HSE06 hybrid DFT predicts that a N dopant on an O site adjacent to an Y dopant on a Zr site in monoclinic zirconium(IV) oxide (charge +3, spin 1/2, on the O site with 3 Zr at a mean 2.09 Å, about C1 symmetry, nucleus: Zr with 7 O at 2.02 to 2.35 Å, 3.15 Å from the atom with the most spin) (remark: the isotropic part is numerically unsure by about 3 MHz; the isotropic part lacks core polarization) has an isotropic hyperfine parameter a for zirconium-91 of -14.2 MHz.

PBEsol on HSE06 geometries predicts that a W dopant on a Hf site adjacent to an O interstitial in hafnium zirconate (Pc, #7) (polar orthorhombic phase, Hf and Zr in alternate (001) planes, charge -1, spin 1/2, about C1 symmetry, nucleus: Zr with 7 O at 2.05 to 2.28 Å, 3.48 Å from the atom with the most spin) (remark: hardly checked against measurements for such a metal; the isotropic part is numerically unsure by about 3 MHz; the isotropic part lacks core polarization) has an isotropic hyperfine parameter a for zirconium-91 of -15.3 MHz.